Computed values

When a C atom (bonded to 3 H and C) of intact adsorbed butanal on dehydrated a-SiO2 surface carrying free OH groups (1.4 per nm²) alongside strained, exposed Si atoms (0.69 nm⁻² coverage) is calculated with HSE06 ΔSCF on r²SCAN+rVV10 geometries (remark: not checked against measurements; one small patch, and a learned potential made the glass; the surface is metastable, as it has a lower form; at best metastable, as a reacted form is lower), the core-level C 1s binding-energy shift (relative to C bonded to 3 H and C in gaseous butanal) is 0.38 eV.

When a titanium dopant on a silicon site in 4H-silicon carbide (4H polytype, charge 0, on the Si site with 4 C at 1.88 to 1.89 Å, atom: C with 3 Si at 1.86 to 1.87 Å and 1 Ti at 2.00 Å, 2.0 Å from the defect) is calculated with PBEsol ΔSCF on r²SCAN geometries (remark: such values missed their lab check), the C 1s binding energy shift with respect to the corresponding site in the pristine bulk is -0.45 eV and the C 1s core-level shift with respect to the site-averaged pristine bulk value is -0.48 eV.

When a C atom (bonded to H, O and 2 C) of intact adsorbed iPrOH on clean Si(100)-p(2×2) surface with asymmetric dimers (0.85 nm⁻² coverage) is calculated with r²SCAN ΔSCF on r²SCAN+rVV10 geometries (remark: not checked against measurements; less sure, as electrons probably drifted into a level that the hole pulls down), the core-level C 1s binding-energy shift (relative to C bonded to H, O and 2 C in gaseous iPrOH) is 0.15 eV and the final-state (screening) part of the C 1s shift (relative to C bonded to H, O and 2 C in gaseous iPrOH) is -2.04 eV.

We ran PBEsol ΔSCF on r²SCAN+rVV10 geometries on a C atom (bonded to H and 2 C; one of 5 alike) of intact adsorbed MgCp2 on (111)-oriented CoSi2 with a bare surface ending in the atomic planes Si, Co, Si (0.91 nm⁻² coverage) (remark: not checked against measurements; partly dissociated, with a bond stretched by over 18%) and found that its core-level C 1s binding-energy shift (relative to C bonded to H, 2 C and Mg in gaseous MgCp2, after adding the adsorbate-free surface's work function) is -0.71 eV.

When a C atom (bonded to H and 2 C, and to Mo of the surface; C-C 1.44 to 1.47 Å, C-surface Mo 2.46 Å) of intact adsorbed thiophene on bare Mo(110) surface (0.89 nm⁻² coverage) is calculated with r²SCAN ΔSCF on r²SCAN+rVV10 geometries (remark: not checked against measurements; at best metastable, as a reacted form is lower), the core-level C 1s binding-energy shift (relative to C bonded to H and 2 C in gaseous thiophene, after adding the adsorbate-free surface's work function) is -1.22 eV, the initial-state part of the C 1s shift (relative to C bonded to H and 2 C in gaseous thiophene, after adding the adsorbate-free surface's work function) is 1.89 eV and the final-state (screening) part of the C 1s shift (relative to C bonded to H and 2 C in gaseous thiophene, after adding the adsorbate-free surface's work function) is -3.11 eV.

When a C atom (bonded to 2 H, C and S) of intact adsorbed EtSH on hydroxylated (-111) surface of monoclinic HfO2 with 2.3 terminal and 2.3 bridging OH groups per nm² (0.76 nm⁻² coverage) is calculated with r²SCAN ΔSCF on r²SCAN+rVV10 geometries (remark: not checked against measurements), the core-level C 1s binding-energy shift (relative to C bonded to 2 H, C and S in gaseous EtSH) is -1.09 eV, the initial-state part of the C 1s shift (relative to C bonded to 2 H, C and S in gaseous EtSH) is 0.21 eV and the final-state (screening) part of the C 1s shift (relative to C bonded to 2 H, C and S in gaseous EtSH) is -1.30 eV.

When a C atom (bonded to H, 2 C and Hf; one of 9 alike) of intact adsorbed HfCp2Cl2 on bare Ru(0001) (coverage 0.99 per nm²) is calculated with PBEsol ΔSCF on r²SCAN+rVV10 geometries (remark: not checked against measurements; at best metastable, as a reacted form is lower), the core-level C 1s binding-energy shift (relative to C bonded to H, 2 C and Hf in gaseous HfCp2Cl2, after adding the adsorbate-free surface's work function) is -0.65 eV.

We ran HSE06 ΔSCF on r²SCAN+rVV10 geometries on a C atom (bonded to 3 C and Ru; one of 2 alike) of intact adsorbed Ru(EtCp)2 on clean α-Al2O3(0001) (0.73 nm⁻² coverage) (remark: not checked against measurements) and found that its core-level C 1s binding-energy shift (relative to C bonded to 3 C and Ru in gaseous Ru(EtCp)2) is 0.38 eV.

When a C atom (in C2H5Zn; bonded to 2 H, C and Zn) of reacted ZnEt2 (split into C2H5Zn (on Cu) and C2H5 (on Cu)) on bare Cu(111) surface (0.67 nm⁻² coverage) is calculated with RPBE ΔSCF on r²SCAN+rVV10 geometries (remark: not checked against measurements; other products may be lower), the core-level C 1s binding-energy shift (relative to C bonded to 2 H, C and Zn in gaseous ZnEt2, after adding the adsorbate-free surface's work function) is -1.53 eV.

We ran RPBE ΔSCF on r²SCAN+rVV10 geometries on a C atom (in C6H5CoO; bonded to H, 2 C and Co; one of 5 alike) of reacted CoCp(CO)2 (split into C6H5CoO (on Ir) and CO (on Ir)) on (2×2) phase of fcc-site O on Ir(111) at 1/4 ML coverage (0.98 nm⁻² coverage) (remark: not checked against measurements; other products may be lower) and found that its core-level C 1s binding-energy shift (relative to C bonded to H, 2 C and Co in gaseous CoCp(CO)2, after adding the adsorbate-free surface's work function) is -1.18 eV.

We ran RPBE ΔSCF on r²SCAN+rVV10 geometries on a C atom (in C5MoO5; bonded to O and Mo; one of 5 alike) of the adsorbed product of the step Mo(CO)6 → Mo(CO)5* + CO* on bare Al(111) surface (0.91 nm⁻² coverage) (remark: not checked against measurements; the product may have lower forms) and found that its C 1s core-level shift (work function of the adsorbate-free surface added) with respect to C bound to O and Mo in gaseous molybdenum hexacarbonyl is -3.02 eV.

We ran PBEsol ΔSCF on r²SCAN+rVV10 geometries on a C atom (in C5HF6O2; bonded to O and 2 C; one of 2 alike) of reacted hexafluoroacetylacetone (enol) (split into C5HF6O2 (on Ga) and H (on O)) on amorphous InGaZnO4 bearing 6.9 OH groups per square nanometer (0.86 nm⁻² coverage) (remark: not checked against measurements; one small patch, and a learned potential made the glass; the surface is metastable, as it has a lower form; other products may be lower; less sure, as electrons probably drifted into a level that the hole pulls down) and found that its C 1s core-level shift (CLS) with respect to the C atom of the free Hhfac molecule that is bonded to O and 2 C and lies 1.23, 1.43 and 1.54 Å from its heavy neighbours is -1.99 eV.

We ran r²SCAN ΔSCF on r²SCAN+rVV10 geometries on a C atom (in C6H15NSi; bonded to H, N and 2 C; one of 2 alike) of reacted SiH3(NiPr2) (split into C6H16NSi (on N and Ta) and H (on Ta)) on bare cubic TaN(100), distorted (coverage 0.65 per nm²) (remark: not checked against measurements; the thin slab distorts; the surface is metastable, as it has a lower form; the slab is probably too thin, so it may be 0.4 eV off; other products may be lower) and found that its core-level C 1s binding-energy shift (relative to C bonded to H, N and 2 C in gaseous SiH3(NiPr2), after adding the adsorbate-free surface's work function) is -1.74 eV, its initial-state part of the C 1s shift (relative to C bonded to H, N and 2 C in gaseous SiH3(NiPr2), after adding the adsorbate-free surface's work function) is 0.21 eV and its final-state (screening) part of the C 1s shift (relative to C bonded to H, N and 2 C in gaseous SiH3(NiPr2), after adding the adsorbate-free surface's work function) is -1.95 eV.

When a C atom (in C8H13Pt; bonded to H, 2 C and Pt; one of 4 alike) of reacted Pt(MeCp)Me3 (split into C8H13Pt (on Si) and CH3 (on Si)) on pristine (010) facet of Pnma NiSi (smallest lattice constant b) (0.89 nm⁻² coverage) is calculated with RPBE ΔSCF on r²SCAN+rVV10 geometries (remark: not checked against measurements; the thin slab distorts; the surface is metastable, as it has a lower form; other products may be lower; the hole is probably overscreened in this small cell; a charge-transfer final state, so the main line may lie higher), the core-level C 1s binding-energy shift (relative to C bonded to H, 2 C and Pt in gaseous Pt(MeCp)Me3, 1.43, 1.43 and 2.33 Å from its heavy neighbours, after adding the adsorbate-free surface's work function) is -0.70 eV.

When a C atom (in C2H5S; bonded to 2 H, C and S) of reacted EtSH (split into C2H5S (on Ta) and H (on Ta)) on bare Ta(110) surface (0.81 nm⁻² coverage) is calculated with r²SCAN ΔSCF on r²SCAN+rVV10 geometries (remark: not checked against measurements; other products may be lower), the core-level C 1s binding-energy shift (relative to C bonded to 2 H, C and S in gaseous EtSH, after adding the adsorbate-free surface's work function) is -1.65 eV, the initial-state part of the C 1s shift (relative to C bonded to 2 H, C and S in gaseous EtSH, after adding the adsorbate-free surface's work function) is 1.21 eV and the final-state (screening) part of the C 1s shift (relative to C bonded to 2 H, C and S in gaseous EtSH, after adding the adsorbate-free surface's work function) is -2.86 eV.

We ran HSE06 ΔSCF on r²SCAN+rVV10 geometries on a C atom (in C2H6N; bonded to 3 H and N; one of 2 alike) of the adsorbed product of the step SiMe3(NMe2) → SiMe3* + NMe2* on bare β-Si3N4(0001) (coverage 0.67 per nm²) (remark: not checked against measurements; the surface is metastable, as it has a lower form; the product may have lower forms) and found that its C 1s core-level shift (CLS) from the C site with 3 H and one N as nearest neighbors in an isolated DMATMS molecule is -0.39 eV.

We ran r²SCAN ΔSCF on r²SCAN+rVV10 geometries on a C atom (bonded to H and 2 O, and to O of the surface) of intact adsorbed HCOOH on clean MgO(100) (0.71 nm⁻² coverage) (remark: not checked against measurements; at best metastable, as a reacted form is lower) and found that its ΔEb(C 1s) relative to the C site with bonds to H and 2 O in an isolated HCOOH molecule is -2.51 eV, its initial-state part of the C 1s shift (relative to C bonded to H and 2 O in gaseous HCOOH) is -0.59 eV and its final-state (screening) part of the C 1s shift (relative to C bonded to H and 2 O in gaseous HCOOH) is -1.92 eV.

When a C atom (bonded to 1 C at 1.65 Å and 3 Si at 1.89 to 1.94 Å; 1.1 Å from the defect's centre; 1.3 Å into the 4H-SiC from the interface at the Si face (0001) of 4H-SiC) at a regular C-C bond with added H (charge +1; 0.2 Å into the 4H-SiC from the interface at the Si face (0001) of 4H-SiC) in a stack of 4H-SiC with SiO2 films on its polar faces (model 4) is calculated with r²SCAN ΔSCF on HSE06 geometries (remark: atoms' shifts narrowly missed their lab check; one small model of the interface; the passivant doesn't stay bonded at the defect), the C 1s core-level shift relative to the same atom in the defect-free structure is 0.64 eV.

When a C atom (in C4H10Ga; bonded to 3 H and C; C-C 1.53 Å) of reacted GaEt3 (split into C4H10Ga (on W) and C2H5 (on W)) on bare W(110) (coverage 0.88 per nm²) is calculated with RPBE ΔSCF on r²SCAN+rVV10 geometries (remark: not checked against measurements; other products may be lower; a charge-transfer final state, so the main line may lie higher), the C 1s binding energy plus adsorbate-free surface work function, minus the 1s binding energy of C bonded to 3 H and C in gaseous triethylgallium is -0.88 eV.

When a C atom (bonded to 3 H and Si; one of 2 alike) of intact adsorbed SiMe2(NMe2)2 on bare Rh(111) surface (1.01 nm⁻² coverage) is calculated with r²SCAN ΔSCF on r²SCAN+rVV10 geometries (remark: not checked against measurements; the hole is probably overscreened in this small cell), the C 1s core-level shift (CLS) referenced to C with 3 H and one Si as neighbors in the free SiMe2(NMe2)2 molecule, with the adsorbate-free substrate's work function added is 0.05 eV and the final-state (screening) part of the C 1s shift (relative to C bonded to 3 H and Si in gaseous SiMe2(NMe2)2, after adding the adsorbate-free surface's work function) is -2.13 eV.